Q: What does r²SCAN ΔSCF give for an O atom (neighbours Ga at 1.84 Å (which has 3 O), Ga at 1.90 Å (4 O), Zn at 1.96 Å (4 O); 2.84 Å from the defect) at an O vacancy holding one H (charge +1; as H on metal; the missing O was bonded to 1 Ga and 3 Zn; nearest metals Ga at 1.9 Å, Zn at 2.1 Å, Zn at 2.7 Å, Ga at 2.8 Å and Zn at 3.1 Å) in amorphous Ga-Zn oxide (Ga:Zn = 1:1) (remark: not checked against measurements; a learned potential made the glass; without the cell's charged background, about 0.2 eV higher per unit of positive charge)?
A: The O 1s binding energy relative to the average for oxygen in the defect-free film is 0.17 eV.

Task: estimate the PBEsol ΔSCF on HSE06 geometries result for an O atom (bonded to 2 Si at 1.65 to 1.72 Å and 1 Hf at 2.40 Å; 3.5 Å from the defect's centre; 1.5 Å into the amorphous SiO2 from the interface) at interstitial H (charge +1; 0.9 Å into the amorphous SiO2 from the interface) in a stack of amorphous HfO2/amorphous SiO2 heterostructure (remark: atoms' shifts narrowly missed their lab check; one small model of the interface; includes this model's interface dipole).
Answer: O 1s binding energy shift relative to the average inside the defect-free amorphous HfO2 2.64 eV, initial-state (IS) core-level shift ΔE_IS of O 1s, with the mean binding energy inside the defect-free amorphous HfO2 taken as zero 1.59 eV and core-hole relaxation contribution to the O 1s chemical shift vs. the defect-free a-HfO2 interior average 1.05 eV

Task: estimate the r²SCAN ΔSCF result for an O atom (neighbours Ga at 1.91 Å (which has 3 O), In at 2.20 Å (6 O), In at 2.22 Å (5 O), In at 2.31 Å (6 O); 2.61 Å from the defect) at an O vacancy with one H 3.5 Å away (charge -1; as H on metal; the missing O was bonded to 2 In and 1 Ga; the metals nearest to the vacant site are In at 1.7 Å, In at 1.8 Å, In at 2.1 Å, In at 3.0 Å and In at 3.6 Å) in amorphous In-Ga-Zn oxide (In:Ga:Zn = 4:1:1) (remark: not checked against measurements; a learned potential made the glass; it may ionize in a larger cell; metals trap two of the electrons, and in HSE06 such forms are almost never as stable as charge +1; without the cell's charged background, about 0.2 eV higher per unit of positive charge).
Answer: O 1s binding energy relative to the average for oxygen in the defect-free film 0.13 eV

Q: What does HSE06 ΔSCF on r²SCAN+rVV10 geometries give for an O atom (in C12H9Co2O6; bonded to C, and to Si of the surface; O-C 1.32 Å, O-surface Si 1.69 Å; one of 2 alike) of reacted dicobalt hexacarbonyl tert-butylacetylene (split into C12H9Co2O6 (on N and Si) and H (on N)) on bare β-Si3N4(0001) (coverage 0.67 per nm²) (remark: not checked against measurements; the surface is metastable, as it has a lower form; other products may be lower)?
A: The core-level O 1s binding-energy shift (relative to O bonded to C in gaseous CCTBA) is -1.74 eV.

Q: What does LAK ΔSCF on r²SCAN geometries give for an O atom (neighbours Ga at 1.81 Å (which has 4 O), Zn at 1.87 Å (4 O), Zn at 1.91 Å (4 O); 3.98 Å from the defect) at an O vacancy holding one H (charge +1; as H on metal; the missing O was bonded to 4 Zn; nearest metals Zn at 1.6 Å, Zn at 2.0 Å, Zn at 2.1 Å, Zn at 2.9 Å and Zn at 3.5 Å) in amorphous Ga-Zn-O with Ga:Zn = 1:5 (remark: not checked against measurements; a learned potential made the glass; without the cell's charged background, about 0.2 eV higher per unit of positive charge)?
A: The O 1s binding energy relative to the average for oxygen in the defect-free film is -0.05 eV.